Simulation summary

We ran DFT-HSE06 on CdSn3Se4 (P4/mmm) (+1.5% shear strain between [100] and [001]) and found that its mean density of states in a window of roughly ±0.2 eV centred on E_F is 0.046 states/eV per atom, its E_strained − E_unstrained is 0.340 meV per atom and its σ_shear is 0.274 GPa.
We ran HISS on Ta2PtTi3 (R-3m, no. 166) and found that its mean density of states in a window of roughly ±0.2 eV centred on E_F is 0.315 states/eV per atom.
We ran AM05 on Y3RhAl3Ge2 (P-62m, no. 189) and found that its mean density of states in a window of roughly ±0.2 eV centred on E_F is 0.285 states/eV per atom.
We ran DFT-HSE06 on NiAu2CuSn2 (Immm, no. 71) (+2.25% uniaxial deformation along [001], cell otherwise fixed) and found that its mean density of states in a window of roughly ±0.2 eV centred on E_F is 0.319 states/eV per atom, its E_strained − E_unstrained is 4.951 meV per atom and its uniaxial stress (+ tensile, − compressive) is 3.932 GPa.
When Pd5Al (C2/m, no. 12) is calculated with HISS, the mean density of states in a window of roughly ±0.2 eV centred on E_F is 0.345 states/eV per atom.
We ran vdW-DF3-opt1 on layered LiMoO2 (R-3m, no. 166) (at 2 gigapascals) and found that its mean density of states in a window of roughly ±0.2 eV centred on E_F is 0.243 states/eV per atom and its average Fermi velocity is 6.566 10⁵ m/s.
When PrAgO (P4/nmm, no. 129) is calculated with DFT-PBEsol, the mean density of states in a window of roughly ±0.2 eV centred on E_F is 2.438 states/eV per atom, the spin polarisation near the Fermi level is 89.71 % and the maximum local spin moment is 1.809 μB.
We ran GAM on dimolybdenum carbide (Mo2C) (R-3m, no. 166) and found that its mean density of states in a window of roughly ±0.2 eV centred on E_F is 0.517 states/eV per atom, its average Fermi velocity is 5.533 10⁵ m/s, its Drude plasma energy ħω_p averaged over directions is 6.081 eV, its free-carrier plasma energy in the ab plane is 6.569 eV, its Drude plasma energy ħω_p along the c axis is 4.961 eV and its mean ρ_0 × λ over crystal directions is 8.231 10⁻¹⁶ Ω m².